Simulation summary

Compound & Symmetry & Case & Theory & Remark & Result \\
\hline
Mo(110) with one Mo atom 4.4 Å below the surface replaced by Zn & - & - & rev-vdW-DF2 & - & z(Zn) − z(top atoms of clean surface) -4.40 Å; distance of Zn from the ideal lattice position 0.03 Å; nearest-neighbor Zn–Mo distance 2.74 Å; Bader charge of the zinc atom -0.13 e; maximum host-atom displacement 0.06 Å \\
self-trapped-hole peroxide center with net charge +2 in amorphous Ga-Zn mixed oxide ([Ga]:[Zn] = 5:1) & - & on atoms within a few Å of an O site at the top of the valence band, originally bonded to Ga at 1.86 Å, Zn at 1.96 Å, Zn at 1.97 Å, Ga at 2.14 Å, Fermi level at the conduction band minimum, against the perfect film & HISS & a learned potential made the glass; not checked against measurements, and a related check on crystals missed; one site in one model & defect formation energy E^f[X^q] for q = +2 5.75 eV \\
bare (101) surface of anatase TiO2 & - & Mo atom (in F5Mo; bonded to 5 F, and to O of the surface) of reacted MoF6 (split into F5Mo (on O and Ti) and F (on Ti)), surface concentration Γ = 0.86 nm⁻² & r2SCAN on r2SCAN+rVV10 geometries & other products may be lower; less sure, as electrons probably drifted into a level that the hole pulls down & Mo Bader charge (core-hole state, incl. hole charge) 2.78 e; screening electrons gained by the adsorbate with the core hole (Bader count, which overstates charge transfer) 0.69 \\
a-SiO2, surface OH number density = 4.1 per nm² & - & etch step (*O)SiF3 + HF(g) → *OH + SiF4(g) (HF breaking the last Si-O back bond; once the site has reacted with 2 HF), one Si at the site coordinated before the step to F at 1.57, 1.57 and 1.57 Å and O at 1.59 Å, 1.45 nm² simulation cell & RPBE//r2SCAN+rVV10 & not checked against measurements; a better way to the gas may need less; one patch of a glass that a learned potential made; one site of one small amorphous model; the surface is metastable, as it has a lower form & desorption energy of the gaseous reaction product -0.21 eV \\
amorphous-phase InGaZnO4 & - & O atom (bonded to 2 Ga and 1 Zn; 2.97 Å from the defect) at interstitial H (charge -1; as H on metal; nearest metals Zn at 1.7 Å, Ga at 1.7 Å, Ga at 3.1 Å, In at 3.4 Å and In at 3.4 Å) & HSE06 on r2SCAN geometries & such values missed their lab check; a learned potential made the glass; usually not the lowest form at this charge; includes a lasting rearrangement of the glass & electric quadrupole coupling constant C_Q of the O-17 nucleus 3.67 MHz \\
SiF4 adsorbed on the Ir (111) facet & - & - & rev-vdW-DF2 & this method missed its lab check on binding energies & Gibbs free energy change on adsorption (harmonic) at 200 °C and 10 Pa 0.86 eV; Gibbs free energy change on adsorption (harmonic) at 300 °C and 10 Pa 1.07 eV; Gibbs free energy change on adsorption (harmonic) at 400 °C and 10 Pa 1.27 eV \\
adsorbate-free W(110) against non-crystalline Si3N4 with 4.3 NH2 and 4.3 NH per square nanometre & - & initial uptake of MoCl5 after the inhibitor butanoic acid (100 Pa; a layer with a one-molecule gap in each cell wherever it stays), precursor supplied at 10 Pa & transition-state theory on optB88-vdW//r2SCAN+rVV10 (no better than guessing on published processes) & r2SCAN+rVV10 missed its lab check on sticking probabilities; first steps on ideal surfaces, not a film's selectivity; one patch of a glass that a learned potential made; the slab has a lower form; this approach missed its lab check on selectivity; uptake on Si3N4 is rough; uptake on W(110) is rough & log10 uptake rate on W(110) minus log10 uptake rate on Si3N4 at 250 °C 8.9 \\
hydrogen-passivated Si(100)-2×1 surface with a single H on every dimer atom & - & surface Si atom (bonded to 3 Si, and to O of the adsorbate; level with the adsorbate-free surface's top heavy atom) beside reacted trifluoroacetylacetone (enol) (turned into C5H6F3O2 (with H from the slab, on Si)), surface concentration Γ = 0.85 nm⁻² & PBEsol ΔSCF on r2SCAN+rVV10 geometries & its lab check passed, but had no case like this; other products may be lower & Si 2p3/2 XPS binding energy referred to the vacuum level of the surface before adsorption and calibrated to a single measured peak 104.87 eV; Si 2p3/2 binding energy shift relative to the substrate peak 0.88 eV \\
a-In–Ga–Zn–O with cation ratio In:Ga:Zn = 5:1:3 & - & O atom (bonded to 4 In; 3.65 Å from the defect) at an O vacancy (charge +2; the missing O was bonded to 4 In; nearest metals In at 2.2 Å, In at 2.4 Å, In at 2.4 Å, In at 2.4 Å and Zn at 3.6 Å) & r²SCAN & such values missed their lab check; a learned potential made the glass & electric quadrupole coupling constant C_Q of the O-17 nucleus -2.07 MHz; EFG asymmetry parameter η 0.35 \\
one Cr atom on free-standing monolayer 1H-MoTe2 with one Mo vacancy & - & - & HSE06+rVV10 on r2SCAN+rVV10 geometries & the same calculation in r2SCAN+rVV10 missed its lab check & binding energy at the most stable site, relative to the free atom (positive = bound) 6.55 eV; penetration transition-state energy vs. free atom -2.38 eV; energy at the global minimum site vs. adatom on the pristine sheet -5.44 eV; energy at the top of the pass-through path measured from the adatom state on the pristine monolayer -1.27 eV \\
ion-pair production in the gas phase (e + CF2BrI → CF2I⁺ + Br⁻ + e) & - & - & PBE0-D3(BJ)//ωB97X-D3(BJ) & not checked against measurements & thermodynamic threshold (T = 0 K) 7.50 eV \\
amorphous In-Ga oxide (In:Ga = 1:1) & - & Ga atom (bonded to 4 O; to 5 O without the defect; 2.51 Å from the defect) at an O vacancy (charge 0; the missing O was bonded to 3 Ga; nearest metals Ga at 1.5 Å, Ga at 1.7 Å, Ga at 2.5 Å, In at 3.0 Å and Ga at 3.3 Å) & LAK on r2SCAN geometries & such values missed their lab check; a learned potential made the glass & gallium-71 quadrupolar coupling C_Q 27.3 MHz \\
bixbyite In2O3 & - & V(In)-H(i) complex, charge -2, on the In site with 6 O at 2.13 to 2.23 Å, atom: O with 3 In at 2.05 to 2.12 Å, 2.4 Å from the defect & r²SCAN & - & ground-state Bader charge of O -1.26 e; shift in the QTAIM atomic charge of O from its value in the defect-free crystal 0.03 e \\
tetragonal TiSrO3 & No. 140 & V(O)-V(Sr) complex, charge +1, spin 1/2, on the O site with 4 Sr and 2 Ti at a mean 2.49 Å, about C1 symmetry, nucleus: Ti with 5 O at 1.76 to 1.93 Å, 1.93 Å from the atom with the most spin & HSE06 & this charge is never the stable one; some of the distortion may be the host's own & p-orbital spin population in the atom's PAW sphere -0.004 electrons; d-orbital spin population in the atom's PAW sphere -0.041 electrons \\
SiH3(NiPr2)/β-Si3N4(0001) with 6.0 F nm⁻² and 6.0 NH nm⁻² & - & adsorbed as the whole molecule, 0.67 per square nanometre & r2SCAN+rVV10 & - & slab deformation energy 0.01 eV; distortion energy of the adsorbate, E_dist,ads 0.02 eV; interaction energy (E_int) of the distorted fragments, adsorbate and surface -0.60 eV; nonlocal correlation contribution to the adsorption energy (dispersion) -0.39 eV \\
the reaction Ti(N(CH3)2)2* → Ti(CH3NCH2)(N(CH3)2)* + H* on Al-terminated Al3Ti(110) & - & - & harmonic transition-state theory on optB88-vdW//rev-vdW-DF2 & the same calculation in rev-vdW-DF2 missed its lab check on barriers; the barrier may be too low, as DFT didn't follow the whole path & log10 of the rate constant of the forward reaction in s⁻¹ at 200 °C 8.4; log10 of the rate constant of the forward reaction in s⁻¹ at 300 °C 9.1; log10 of the rate constant of the forward reaction in s⁻¹ at 400 °C 9.6 \\
gas-phase dissociation BMeCl2 → BCl2 + CH3 & - & - & PBE0-D3(BJ)//ωB97X-D3(BJ) & not checked against measurements & BDE at 0 K 4.41 eV \\
gaseous LuOF⁺ & - & doublet, cation of: fluorooxolutetium & ωB97X-D3(BJ) & - & harmonic normal-mode frequency no. 1 of 3 counted from the lowest 140 1/cm; harmonic normal-mode frequency no. 2 of 3 counted from the lowest 634 1/cm; harmonic normal-mode frequency no. 3 of 3 counted from the lowest 681 1/cm \\
(10-10)-oriented AlN whose outermost Al atoms each carry one NH2 and whose outermost N atoms each carry one H & - & C atom (in C3H9AlNO; bonded to 3 H and C; one of 2 alike) of the adsorbed product of the step N-AlMe(OiPr)* + NH3 → N-Al(NH2)(OiPr)* + CH4 (earlier: AlMe2(OiPr) monomer binds at N-H and loses Me as CH4), surface concentration Γ = 1.08 nm⁻² & HSE06 ΔSCF on r2SCAN+rVV10 geometries & not checked against measurements; the product may have lower forms & shift in carbon 1s binding energy from that of carbon bonded to 3 H and one C in gaseous dimethylaluminium isopropoxide -0.90 eV \\
CO2* on O-precovered Ru(0001), 5.9 O nm⁻² & - & in-plane cell area 1.02 nm² & optB88-vdW//rev-vdW-DF2 & the same calculation in rev-vdW-DF2 missed its lab check on clean surfaces & ΔE_ads (negative for stable adsorption) -0.39 eV \\
polar orthorhombic (Pca21) HfO2 with Y on 3.12% of the cation sites and Nb on 3.12% of the cation sites & - & stress-free, one quasi-random Hf30YNbO64 cell, uniform polarization reversal with the polar and spacer layers swapping roles & r2SCAN+rVV10 & not checked against measurements; another path to the same state is lower & energy barrier to polarisation reversal, ΔEb 86.6 meV per formula unit \\
Al(NMe2)3 adsorbed on bare monoclinic HfO2(-111) & - & adsorbed as the whole molecule, 0.76 per square nanometre & RPBE-D3//r2SCAN+rVV10 & not checked against measurements; counts from the monomer, though the vapour can be largely dimers & binding energy to the surface (negative if bound) -3.59 eV \\
otherwise H-passivated 4H-SiC(000-1) & - & reaction N2(g) → N2* (addition to dangling bonds; one N atom bonds to each site) at two neighbouring top atoms (bare C and bare C), A = 0.98 nm² per surface cell & HSE06-D3(BJ)//r2SCAN+rVV10 & not checked against measurements & adsorption energy of the reactant before it reacts (negative values mean binding) -0.15 eV; energy change on going from the separated reactants to the product -0.02 eV \\
NiSi & Pnma & free-standing 1 nm diameter [010] nanowire, 22 atoms per repeat, as Ni11Si11 & RPBE on rescaled r2SCAN geometries & not checked against measurements & energy per atom relative to the bulk crystal at 0 K 0.543 eV/atom; (E − E_bulk)/A at 0 K (A the nominal surface area) 1.77 J m⁻² \\
bare Cu(111) & - & reaction MoO2Cl2 → MoO2Cl* + Cl* at a full inhibitor layer of 3-hexyne (bound by hexyne → C6H9* + ½ H2; 2.7 per nm²), less one molecule per cell,, 1.48 nm² cell & optB88-vdW//r2SCAN+rVV10 & not checked against measurements; from a constrained structure, not a true saddle; the inhibitors move aside, over an unknown barrier & ETS relative to the separated reactants -1.48 eV; ΔETS, inhibited minus uninhibited surface, each at its best site -0.68 eV \\
the gas-phase dissociation SiH(SH)⁻ → Si(SH) + H⁻ & - & - & ωB97M-V//ωB97X-D3(BJ) & not checked against measurements & reaction energy for dissociation at 0 K 3.17 eV \\
Mo5Si3 & No. 140 & off-center C on the Mo site, Wyckoff position 4b (Mo) & LAK + defect scattering theory & not checked against measurements & Tr(Δρ0)/(3c) (c → 0) 44.9 μΩ cm per at.% \\
bare (100) face of TiN & - & bis(ethylcyclopentadienyl)ruthenium adsorbed on a full inhibitor layer of acetic acid (bound by AcOH → C2H3O2* + ½ H2; 5.6 per nm²), A = 1.78 nm² per cell & r2SCAN+rVV10 & - & minimum interatomic distance between Ru of the adsorbed molecule and H of the inhibitor layer 3.04 Å; precursor Ru height relative to the top of the undisturbed layer (highest heavy atom) 2.8 Å; Q_Bader(adsorbate) 0.03 e \\
gas-phase dissociation Hf(OMe)4(AsH3)⁺ (rearranged) → Hf(OMe)3(AsH3)⁺ + OCH3 & - & - & ωB97M-V//ωB97X-D3(BJ) & not checked against measurements & reaction energy for dissociation at 0 K 2.31 eV \\
electron-attachment-induced cleavage of vapor-phase FeH(CO)2 into neutral Fe(CO)2 and the atomic hydrogen anion & - & - & PBE0-D3(BJ)//ωB97X-D3(BJ) & not checked against measurements; the double hybrid and the other functionals disagree; a ground state's spin is unsure & thermodynamic threshold (T = 0 K) 1.81 eV \\
a-In–Ga–Zn–O with cation ratio In:Ga:Zn = 4:2:3 & - & O atom (bonded to 4 In at 2.12 to 2.27 Å), pristine, quenched model 4 & r2SCAN with semicore states & such values missed their lab check; a learned potential made the glass & electric quadrupole coupling constant C_Q of the O-17 nucleus -3.38 MHz \\
PO adsorbed on the Pt (111) facet & - & - & r2SCAN+rVV10//rev-vdW-DF2 & the same calculation in rev-vdW-DF2 missed its lab check & formation energy taking H2O(g), PH3(g) and H2(g) as reference states -2.58 eV \\